amorphous In-Ga-Zn-O (In:Ga:Zn = 1:1:4), Zn atom (bonded to 4 O and 1 H; to 5 O without the defect; 1.77 Å from the defect) at an O vacancy holding one H (charge -1; as H on metal; the missing O was bonded to 4 Zn; nearest metals Zn at 1.9 Å, Zn at 2.1 Å, Zn at 2.1 Å, Zn at 2.8 Å and Zn at 3.0 Å) by HSE06 on r²SCAN geometries (remark: such values missed their lab check; a learned potential made the glass; it may ionize in a larger cell; metals trap two of the electrons, and in HSE06 such forms are almost never as stable as charge +1) => quadrupole coupling C_Q of ⁶⁷Zn -14.1 MHz
amorphous In-Ga-Zn oxide (In:Ga:Zn = 5:1:3), Zn atom (bonded to 4 O; 3.95 Å from the defect) at interstitial H (charge -1; as H on metal; nearest metals In at 1.8 Å, Zn at 1.9 Å, In at 2.3 Å, Ga at 2.5 Å and Zn at 3.4 Å) by HSE06 on r²SCAN geometries (remark: such values missed their lab check; a learned potential made the glass; usually not the lowest form at this charge) => quadrupole coupling C_Q of ⁶⁷Zn 17.2 MHz
amorphous In-Ga-Zn-O (In:Ga:Zn = 1:1:2), Zn atom (bonded to 4 O; 2.10 Å from the defect) at an O vacancy (charge 0; the missing O was bonded to 2 Ga and 1 Zn; nearest metals Ga at 1.4 Å, Ga at 1.4 Å, Zn at 2.1 Å, In at 3.1 Å and Zn at 3.2 Å) by DFT-r2SCAN (remark: such values missed their lab check; a learned potential made the glass) => quadrupole coupling C_Q of ⁶⁷Zn 15.1 MHz, field-gradient asymmetry η 0.34
amorphous InGaZnO4, Zn atom (bonded to 4 O at 1.90 to 2.01 Å), defect-free, quenched sample 6 by r²SCAN with semicore states (remark: such values missed their lab check; a learned potential made the glass) => quadrupole coupling C_Q of ⁶⁷Zn -21.5 MHz
amorphous In-Ga-Zn oxide (In:Ga:Zn = 2:1:2), Zn atom (neighbours O at 1.93, 1.99 and 2.17 Å; H at 1.60 Å; nearest metal Ga at 2.82 Å; 1.6 Å from the defect) at an O vacancy holding one H (charge -1; as H on metal; the missing O was bonded to 2 In, 1 Ga and 1 Zn; nearest metals Zn at 1.9 Å, In at 2.0 Å, In at 2.5 Å, Ga at 2.6 Å and Zn at 3.2 Å) by HSE06 on r²SCAN geometries (remark: such values missed their lab check; a learned potential made the glass; metals trap two of the electrons, and in HSE06 such forms are almost never as stable as charge +1) => quadrupole coupling C_Q of ⁶⁷Zn 31.7 MHz, field-gradient asymmetry η 0.59
amorphous GaZnO_x (Ga/Zn = 1/2), Zn atom (bonded to 4 O; 2.33 Å from the defect) at interstitial H (charge +1; as a hydroxyl; nearest metals Zn at 2.3 Å, Ga at 2.4 Å, Ga at 2.8 Å, Zn at 3.0 Å and Zn at 3.1 Å) by DFT-r2SCAN (remark: such values missed their lab check; a learned potential made the glass; includes a lasting rearrangement of the glass) => quadrupole coupling C_Q of ⁶⁷Zn 22.5 MHz, field-gradient asymmetry η 0.53
amorphous In-Ga-Zn-O (In:Ga:Zn = 5:1:6), Zn atom (bonded to 4 O; 3.71 Å from the defect) at an O vacancy (charge +2; the missing O was bonded to 2 In and 2 Zn; nearest metals In at 2.5 Å, Zn at 2.6 Å, Zn at 2.6 Å, Zn at 2.6 Å and In at 2.7 Å) by HSE06 on r²SCAN geometries (remark: such values missed their lab check; a learned potential made the glass) => quadrupole coupling C_Q of ⁶⁷Zn 14.6 MHz
amorphous In-Ga-Zn-O (In:Ga:Zn = 2:2:1), Zn atom (bonded to 5 O; 3.58 Å from the defect) at interstitial H (charge -1; as a hydroxyl; nearest metals Zn at 2.5 Å, In at 2.6 Å, In at 2.6 Å, Zn at 2.9 Å and Ga at 3.0 Å) by LAK on r²SCAN geometries (remark: such values missed their lab check; a learned potential made the glass; metals trap two of the electrons, and in HSE06 such forms are almost never as stable as charge +1; includes a lasting rearrangement of the glass; the sign means little, as η is near 1) => quadrupole coupling C_Q of ⁶⁷Zn -20.1 MHz
amorphous In-Ga-Zn oxide (In:Ga:Zn = 3:1:2), Zn atom (bonded to 4 O; to 5 O without the defect; 2.52 Å from the defect) at interstitial H (charge +1; as a hydroxyl; nearest metals In at 2.5 Å, Zn at 2.5 Å, Zn at 2.5 Å, Ga at 2.7 Å and Ga at 3.0 Å) by HSE06 on r²SCAN geometries (remark: such values missed their lab check; a learned potential made the glass) => quadrupole coupling C_Q of ⁶⁷Zn 15.8 MHz
amorphous InZnO_x (In/Zn = 1/3), Zn atom (bonded to 4 O; 2.99 Å from the defect) at an O vacancy (charge +2; the missing O was bonded to 2 In and 2 Zn; nearest metals Zn at 1.8 Å, Zn at 2.4 Å, In at 2.6 Å, Zn at 2.6 Å and In at 2.7 Å) by HSE06 on r²SCAN geometries (remark: such values missed their lab check; a learned potential made the glass) => quadrupole coupling C_Q of ⁶⁷Zn 19.0 MHz
amorphous In-Ga-Zn oxide (In:Ga:Zn = 1:3:2), Zn atom (bonded to 4 O; 2.95 Å from the defect) at an O vacancy holding one H (charge +1; as H on metal; the missing O was bonded to 1 In, 1 Ga and 2 Zn; nearest metals Ga at 1.7 Å, Zn at 2.1 Å, Zn at 2.3 Å, In at 2.8 Å and Ga at 3.5 Å) by HSE06 on r²SCAN geometries (remark: such values missed their lab check; a learned potential made the glass) => quadrupole coupling C_Q of ⁶⁷Zn 18.3 MHz
amorphous In-Ga-Zn-O (In:Ga:Zn = 1:3:6), Zn atom (bonded to 4 O; 2.92 Å from the defect) at an O vacancy (charge +2; the missing O was bonded to 1 In and 2 Zn; nearest metals In at 2.3 Å, Zn at 2.6 Å, Zn at 2.9 Å, Zn at 2.9 Å and Zn at 3.1 Å) by DFT-r2SCAN (remark: such values missed their lab check; a learned potential made the glass) => quadrupole coupling C_Q of ⁶⁷Zn -21.0 MHz, field-gradient asymmetry η 0.23
amorphous GaZnO_x (Ga/Zn = 1/5), Zn atom (neighbours O at 1.94, 2.10 and 2.13 Å; H at 1.68 Å; nearest metal Zn at 2.71 Å; 1.68 Å from the defect) at interstitial H (charge -1; as H on metal; nearest metals Zn at 1.7 Å, Zn at 2.0 Å, Zn at 2.2 Å, Zn at 3.0 Å and Ga at 3.2 Å) by HSE06 on r²SCAN geometries (remark: such values missed their lab check; a learned potential made the glass; usually not the lowest form at this charge) => quadrupole coupling C_Q of ⁶⁷Zn 24.9 MHz, field-gradient asymmetry η 0.45
amorphous InZnO_x (In/Zn = 2/1), Zn atom (bonded to 5 O; 3.97 Å from the defect) at an O vacancy (charge 0; the missing O was bonded to 3 In; nearest metals In at 1.6 Å, In at 2.0 Å, In at 2.3 Å, In at 3.6 Å and In at 3.6 Å) by DFT-r2SCAN (remark: such values missed their lab check; a learned potential made the glass; it may ionize in a larger cell) => quadrupole coupling C_Q of ⁶⁷Zn 10.9 MHz, field-gradient asymmetry η 0.36
amorphous InZnO_x (In/Zn = 1/1), Zn atom (bonded to 4 O; 3.03 Å from the defect) at an O vacancy holding one H (charge +1; as H on metal; the missing O was bonded to 1 In and 3 Zn; nearest metals Zn at 1.9 Å, Zn at 2.0 Å, Zn at 2.2 Å, In at 2.4 Å and Zn at 3.0 Å) by LAK on r²SCAN geometries (remark: such values missed their lab check; a learned potential made the glass) => quadrupole coupling C_Q of ⁶⁷Zn 20.1 MHz
amorphous InZnO_x (In/Zn = 1/5), Zn atom (bonded to 4 O; 2.39 Å from the defect) at interstitial H (charge +1; as a hydroxyl; nearest metals Zn at 2.4 Å, In at 2.8 Å, Zn at 2.8 Å, Zn at 2.8 Å and In at 2.9 Å) by DFT-r2SCAN (remark: such values missed their lab check; a learned potential made the glass; includes a lasting rearrangement of the glass) => quadrupole coupling C_Q of ⁶⁷Zn 18.6 MHz, field-gradient asymmetry η 0.79
amorphous In-Ga-Zn-O (In:Ga:Zn = 2:3:1), Zn atom (bonded to 5 O at 1.95 to 2.28 Å), pristine structure from quench run 1 by DFT-r2SCAN (remark: such values missed their lab check; a learned potential made the glass; the sign means little, as η is near 1) => quadrupole coupling C_Q of ⁶⁷Zn 17.8 MHz, field-gradient asymmetry η 0.91
amorphous In-Ga-Zn oxide (In:Ga:Zn = 2:1:1), Zn atom (bonded to 4 O at 1.94 to 2.05 Å), defect-free, quenched sample 4 by HSE06 on r²SCAN geometries (remark: such values missed their lab check; a learned potential made the glass) => quadrupole coupling C_Q of ⁶⁷Zn 25.1 MHz
amorphous In-Zn oxide (In:Zn = 1:2), Zn atom (bonded to 4 O; 2.19 Å from the defect) at an O vacancy (charge +2; the missing O was bonded to 3 In and 2 Zn; nearest metals Zn at 2.2 Å, In at 2.4 Å, In at 2.4 Å, Zn at 2.4 Å and In at 2.6 Å) by DFT-r2SCAN (remark: such values missed their lab check; a learned potential made the glass; the sign means little, as η is near 1) => quadrupole coupling C_Q of ⁶⁷Zn -12.1 MHz, field-gradient asymmetry η 0.98
amorphous Ga-Zn oxide (Ga:Zn = 1:1), Zn atom (bonded to 4 O; 3.27 Å from the defect) at interstitial H (charge -1; as H on metal; nearest metals Zn at 1.6 Å, Zn at 1.9 Å, Ga at 2.2 Å, Ga at 3.0 Å and Ga at 3.1 Å) by DFT-r2SCAN (remark: such values missed their lab check; a learned potential made the glass; usually not the lowest form at this charge) => quadrupole coupling C_Q of ⁶⁷Zn 10.2 MHz, field-gradient asymmetry η 0.23